Q: What does HSE06 hybrid DFT give for CsZnAs in P-6m2?
A: The calculated smallest direct gap is 1.21 eV and the bandgap calculated with spin–orbit coupling (SOC) is 1.06 eV.

Q: What does HSE06 hybrid DFT give for TlAgB2Cl8 in R-3?
A: The calculated smallest direct gap is 5.78 eV, the bandgap calculated with spin–orbit coupling (SOC) is 5.26 eV and the calculated SOC-corrected minimum direct gap is 5.46 eV.

Q: What does HSE06 hybrid DFT give for sodium barium osmium oxide (Na2BaOsO5) in Immm?
A: The calculated smallest direct gap is 1.49 eV.

Q: What does HSE06 hybrid DFT give for cesium potassium neptunium selenide (Cs3KNp2Se6) in C2/m?
A: The calculated smallest direct gap is 1.76 eV.

Q: What does HSE06 hybrid DFT give for PbB5O7F3 in Cmc21?
A: The calculated smallest direct gap is 7.37 eV, the bandgap calculated with spin–orbit coupling (SOC) is 6.21 eV and the calculated SOC-corrected minimum direct gap is 6.28 eV.

Q: What does HSE06 hybrid DFT give for Bi3Ga5O12 in Ia-3d?
A: The calculated smallest direct gap is 4.56 eV, the bandgap calculated with spin–orbit coupling (SOC) is 3.78 eV and the calculated SOC-corrected minimum direct gap is 3.94 eV.

Task: estimate the HSE06 hybrid DFT result for tin vanadium bromide (SnV2Br6) in C2/m.
Answer: calculated smallest direct gap 3.20 eV and bandgap calculated with spin–orbit coupling (SOC) 2.99 eV

Q: What does GW (G0W0 from r2SCAN) give for PtGeS3 in C2/m?
A: The calculated smallest direct gap is 2.18 eV, the Z factor at the valence band edge is 0.76, the QP weight at the CBM is 0.80, the bandgap calculated with spin–orbit coupling (SOC) is 2.12 eV and the calculated SOC-corrected minimum direct gap is 2.12 eV.

Task: estimate the HSE06 hybrid DFT result for calcium chromium fluoride (CaCrF5) in P21/c.
Answer: calculated smallest direct gap 4.76 eV

Q: What does HSE06 hybrid DFT give for Ca2ZnFeSi4O12 in C2?
A: The calculated smallest direct gap is 3.54 eV.

Q: What does r2SCAN+U give for sodium strontium plutonium fluoride (Na2SrPuF8) in I-4m2?
A: The calculated smallest direct gap is 2.51 eV and the bandgap calculated with spin–orbit coupling (SOC) is 2.40 eV.

Q: What does r2SCAN+rVV10 give for C3H3F3N4 in P21/c?
A: The calculated smallest direct gap is 4.40 eV.